Computed values

crystal & symmetry & case & functional & remark & result \\
\hline
CaCu5 & P6/mmm, no. 191 & - & GGA-PBEsol & - & density 6.84 g/cm^3; energy relative to competing phases -25 meV atom⁻¹; electronic DOS g(E_F) 0.41 per eV per atom \\
Cs2HfGe3O9 & P212121, no. 19 & (010) facet & r²SCAN & - & E_surf 0.61 J/m² \\
Ba2Hg(BO3)2 & Aea2, no. 41 & - & r2SCAN0 & without LO-TO splitting & highest Γ-point phonon frequency 1415 1/cm \\
Nb3Bi2 & R-3m, no. 166 & - & r²SCAN & - & density 10.31 g/cm^3; energy relative to competing phases 82 meV atom⁻¹; cohesive energy 4.76 eV atom⁻¹; electronic DOS g(E_F) 0.81 per eV per atom \\
Y2NCl2 & P-3m1 & - & r2SCAN+D4, for the best-conducting or the mean polarisation & - & photon energy at which the imaginary part of the interband dielectric function reaches 1 (highest-conductivity polarization or polarization average) 1.23 eV; lowest plasmon energy for the most conductive or the average polarisation 2.06 eV \\
ZrO(O2) & P21/m, no. 11 & - & an independent-particle absorption spectrum (r2SCAN, shifted to G0W0's gap) & - & calculated energy of the absorption threshold above the fundamental gap 0.22 eV; birefringence Δn at 230 nm 0.251; refractive index at 230 nm 2.12 \\
CoSbS & Pca21, no. 29 & - & r2SCAN+rVV10 & - & enthalpy of formation -0.38 eV atom⁻¹ \\
MnO & Fm-3m, no. 225 & temperature: 300 & PET-OMat, anharmonic (SCPH), on a structure that the potential relaxed and DFT didn't & - & σ^A (300 K, SCPH, MLIP, no zero-point motion) 0.25 \\
V8C7 & Fm-3m & - & r²SCAN & - & average volume per atom 9.4 Å³/atom \\
TlAgTe & Pnma, no. 62 & (211) facet & r2SCAN+rVV10 & - & E_surf 0.45 J/m² \\
MgCr2O4 & Fd-3m & - & r²SCAN & - & magnetic moment per atom 0.00 μ_B/atom \\
Na3Li2SrNbNiAs4 & Pm, no. 6 & - & r2SCAN+rVV10 & - & density 4.00 g/cm^3; energy relative to competing phases 123 meV atom⁻¹; cohesive energy 3.37 eV atom⁻¹ \\
WOCl4 & I4, no. 79 & - & r2SCAN+rVV10 & - & incompressibility 16 GPa \\
ZrRuTe & F-43m, no. 216 & - & HSE & - & calculated minimum direct band gap 1.82 eV \\
CaNb2O4 & Pbcm, no. 57 & - & HSE & - & calculated minimum direct band gap 2.36 eV; calculated fundamental gap including spin–orbit effects 2.14 eV \\
TiCo6Be2Ga3 & Immm, no. 71 & - & r²SCAN & - & magnetic moment per atom 0.00 μ_B/atom \\
Ba2Te7O16 & C2, no. 5 & - & HSE & - & calculated E_gap 3.97 eV \\
tetragonal chalcocite (Cu2S) & - & temperature: 600, bands: hse06, carriers: holes, doping: 19 & phonons at Γ and the response to a field (r2SCAN) & - & ε_s (AMSET input) 14.3; effective polar optical phonon energy ħω_po 26 meV \\
GaCrVO4Cl & C2/m, no. 12 & temperature: 300 & Boltzmann equation in the hybrid HSE06 & without scattering by spins & mean phonon thermal conductivity at 300 K from Boltzmann transport with the HSE06 hybrid functional 17.03 W/m·K; κ_L along the lowest-κ_L direction (HSE06, 300 K) 5.82 W/m·K; κ_L,max/κ_L,min (HSE06, 300 K) 5.9 \\
γ-MgAgSb & - & (110) facet & r²SCAN & - & E_surf 0.68 J/m² \\
BaLa2ZnO5 & I4/mcm & temperature: 300 & r²SCAN & - & lattice thermal conductivity along the most conductive direction at 300 K (r2SCAN) 2.82 W/m·K; isotope-pure κ_ph at T = 300 K, averaged over directions (BTE, r2SCAN) 2.57 W/m·K; four-phonon scattering fraction for heat-carrying modes at 300 K from the Boltzmann transport equation with r2SCAN 10.5 %; κ-weighted median phonon MFP (r2SCAN, BTE, 300 K) 16.1 nm; κ_ph,a (300 K, r2SCAN BTE) 2.44 W/m·K; κ_L along b at 300 K (r2SCAN, phonon BTE) 2.44 W/m·K \\
marcasite-type OsSb2 & - & (110) facet & r²SCAN & - & E_surf 1.41 J/m² \\
CsK2Fe8Te8 & Cm, no. 8 & - & r²SCAN & - & modulus of elasticity in shear 13 GPa; elastic modulus 34 GPa \\
BeTe & F-43m & - & GGA-PBEsol & - & modulus of elasticity in shear 41 GPa; elastic modulus 100 GPa \\
Sr3WO6 & P21/c & temperature: 300 & HSE & - & HSE06 lattice thermal conductivity κ_lat in the c direction at 300 K from the phonon Boltzmann equation 1.77 W/m·K \\
CuBe4O4F & P3m1, no. 156 & - & r2SCAN+U & - & r2SCAN+U BTE 4ph share of heat-carrying phonon scattering at T = 300 K 10.4 % \\
wurtzite GaSb & P63mc, no. 186 & temperature: 900, bands: hse06, carriers: electrons, doping: 19 & perturbation theory (r2SCAN) & - & electronic dielectric constant supplied to AMSET 14.3 \\
Ba2SrOs3Ir3B6 & I-4m2 & - & r²SCAN & - & incompressibility 103 GPa \\
TaBeB & I-4m2, no. 119 & - & r²SCAN & - & square root of the Fermi-surface average of v_F² 6.49 10⁵ m/s; ħω_p,a 2.88 eV; plasma energy along the b direction 2.88 eV; intraband plasma frequency for c-axis polarisation 2.58 eV \\
Ba4SrCo2N4 & P4/ncc, no. 130 & temperature: 300 & Boltzmann equation in PET-OMat, on a structure that the potential relaxed and DFT didn't & - & directionally averaged lattice contribution to the thermal conductivity at 300 K (MLFF + BTE) 1.03 W/m·K; largest eigenvalue of the κ_l tensor at 300 K (MLIP + BTE) 1.09 W/m·K; phonon thermal conductivity κ_ph in the direction where it is lowest, from the Boltzmann equation with an ML potential at 300 K 1.00 W/m·K; κ_L anisotropy (max/min) at 300 K from the phonon BTE with an ML potential 1.09; average isotopically pure lattice thermal conductivity at 300 K (BTE, machine-learning potential) 1.03 W/m·K; mode-averaged relative phonon linewidth ⟨Γ/ω⟩ (MLFF + BTE, 300 K) 6.31 % \\
GaAlSi2As2 & P3m1 & - & r²SCAN & - & magnetic moment per atom 0.00 μ_B/atom \\
Sr3V3Mo4S14F3 & P-6, no. 174 & - & r²SCAN & - & average volume per atom 19.5 Å³/atom \\